(100)-oriented HfNiSi₂ surface in P4/nmm, film 14.6 angstroms in thickness
functional: TM
average DOS within approximately ±0.2 eV of the Fermi level: 0.574 states/eV per atom

(110)-oriented HfTi₃Cu₂ surface in P4mm, film 4.2 angstroms in thickness
functional: vdW-DF3-opt1
average DOS within approximately ±0.2 eV of the Fermi level: 1.722 states/eV per atom

NbCo in Pnma
functional: DFT-PBEsol
average DOS within approximately ±0.2 eV of the Fermi level: 0.706 states/eV per atom

(10-10)-oriented NbTi₂C₃ surface in P-3m1, film 8.0 angstroms in thickness
functional: HSE12
average DOS within approximately ±0.2 eV of the Fermi level: 0.178 states/eV per atom

(100)-oriented TaIr surface in Pmma, film 20.6 angstroms in thickness
functional: hybrid DFT (HSE06)
average DOS within approximately ±0.2 eV of the Fermi level: 0.521 states/eV per atom

Nb, (111)-cut slab, thickness ≈ 11 Å, W substituted for the outermost Nb
functional: TASK
average DOS within approximately ±0.2 eV of the Fermi level: 1.070 states/eV per atom

Ta3Nb2C5 in Immm, (010) surface, 8.9 Å film
functional: DFT (LDA)
average DOS within approximately ±0.2 eV of the Fermi level: 0.322 states/eV per atom

MnNiSn in P63/mmc, (11-20) surface, 4.3 Å film
functional: hybrid DFT (HSE06)
average DOS within approximately ±0.2 eV of the Fermi level: 0.236 states/eV per atom
near-E_F spin polarization: 31.27 %
largest local spin magnetic moment μ_spin: 4.293 μ_B

(100)-oriented Zr₂Co₂Au surface in P4/mbm, film 6.9 angstroms in thickness
functional: DFT (LDA)
average DOS within approximately ±0.2 eV of the Fermi level: 0.927 states/eV per atom

(100)-oriented V₅Ga₃ surface in I-4m2, film 5.5 angstroms in thickness
functional: DFT (r2SCAN)
average DOS within approximately ±0.2 eV of the Fermi level: 1.015 states/eV per atom

(11-20)-oriented TiTaCN surface in R3m, film 9.2 angstroms in thickness
functional: DFT-PBEsol
remark: doubtful
average DOS within approximately ±0.2 eV of the Fermi level: 0.311 states/eV per atom

RhPd5 in P4/mmm, (101) surface, 10.6 Å film
functional: DFT (r2SCAN)
remark: doubtful
average DOS within approximately ±0.2 eV of the Fermi level: 1.985 states/eV per atom

(11-20)-oriented AlB2-type GdB₂ surface, film 8.2 angstroms in thickness
functional: hybrid DFT (HSE06)
average DOS within approximately ±0.2 eV of the Fermi level: 0.270 states/eV per atom
near-E_F spin polarization: -12.91 %
largest local spin magnetic moment μ_spin: 7.127 μ_B

MoRh₃Al₂ in P4/mmm
functional: DFT (r2SCAN)
average DOS within approximately ±0.2 eV of the Fermi level: 0.348 states/eV per atom

Hf2C in R-3m, (11-20) surface, 8.1 Å film
functional: mBEEF
remark: doubtful: the average over energy may be far from the value at the Fermi level itself, and can even change the other way
average DOS within approximately ±0.2 eV of the Fermi level: 0.673 states/eV per atom

SrMg2Ag2Sn2 in R-3m
functional: DFT-PBEsol
average DOS within approximately ±0.2 eV of the Fermi level: 0.249 states/eV per atom
G_VRH: 26.67 GPa
modulus of elasticity (Hill average): 67.77 GPa
second-order elastic constant C11: 114.6 GPa
second-order elastic constant C12: 34.85 GPa
second-order elastic constant C13: 21.31 GPa

(010)-oriented NbW₂Mo surface in Immm, film 9.0 angstroms in thickness
functional: hybrid DFT (HSE06)
average DOS within approximately ±0.2 eV of the Fermi level: 0.534 states/eV per atom

TaCo4Al3 in I4/mmm, (100) surface, 8.2 Å film
functional: DFT (r2SCAN)
average DOS within approximately ±0.2 eV of the Fermi level: 0.428 states/eV per atom
near-E_F spin polarization: 11.90 %
largest local spin magnetic moment μ_spin: 1.158 μ_B

(100)-oriented NiSn₂ surface in Pnma, film 10.1 angstroms in thickness
functional: DFT (r2SCAN)
average DOS within approximately ±0.2 eV of the Fermi level: 0.587 states/eV per atom

Ta₂Rh₃ in Fdd2
functional: DFT-PBEsol
average DOS within approximately ±0.2 eV of the Fermi level: 0.698 states/eV per atom

(110)-oriented NbV₄Pt₅ surface in P4/mmm, film 7.6 angstroms in thickness
functional: HISS
average DOS within approximately ±0.2 eV of the Fermi level: 0.735 states/eV per atom

Ta2MoN3 in Pmc21, (110) surface, 8.2 Å film
functional: r²SCAN+SOC
average DOS within approximately ±0.2 eV of the Fermi level: 0.360 states/eV per atom

Hf2Nb2Zn in I4/mmm, (110) surface, 4.7 Å film
functional: DFT (r2SCAN)
average DOS within approximately ±0.2 eV of the Fermi level: 0.993 states/eV per atom

(010)-oriented orthorhombic IrSi surface, film 9.7 angstroms in thickness
functional: hybrid DFT (HSE06)
average DOS within approximately ±0.2 eV of the Fermi level: 0.320 states/eV per atom